Calculated properties

PET-OMat-S (machine-learned potential) predicts that the (11-20) facet of BiNiPdSb [P3m1] (8.3 Å thick layer) has a surface energy of 0.70 J m⁻².
PET-OMat-S (machine-learned potential) predicts that orthorhombic AgCsCl<sub>2</sub> has a formation energy of -1.37 eV/atom.